Calculated properties

Calculations on a nearest-neighbor La_{Hf}–W_{Hf} pair in monoclinic hafnium oxide (charge -1, spin 1, about C1 symmetry, nucleus: O with 2 Hf at 2.05 to 2.09 Å and 1 W at 2.08 Å, 2.08 Å from the atom with the most spin) with hybrid DFT (HSE06) yield an oxygen-17 hyperfine interaction tensor eigenvalue closest to zero of 2.64 MHz, a ¹⁷O principal hyperfine coupling constant (middle by magnitude) of -2.85 MHz, a largest-magnitude principal value of the ¹⁷O hyperfine tensor of 7.38 MHz and a core correction A_1c to the ¹⁷O Fermi-contact hyperfine coupling of 2.08 MHz.
Calculations on Ga on Hf's site next to Y on Hf's site in HfZrO4 in Pc (polar orthorhombic phase, Hf and Zr in alternate (001) planes, charge -1, spin 1/2, about C1 symmetry, nucleus: O with 1 Hf at 2.05 Å, 1 Ga at 2.10 Å, 1 Zr at 2.19 Å and 1 O at 2.33 Å, 2.33 Å from the atom with the most spin) with hybrid DFT (HSE06) (remark: a lower, rearranged state exists) yield an oxygen-17 hyperfine interaction tensor eigenvalue closest to zero of -6.09 MHz, a ¹⁷O principal hyperfine coupling constant (middle by magnitude) of -7.15 MHz, a largest-magnitude principal value of the ¹⁷O hyperfine tensor of -145 MHz and a core correction A_1c to the ¹⁷O Fermi-contact hyperfine coupling of 39.3 MHz.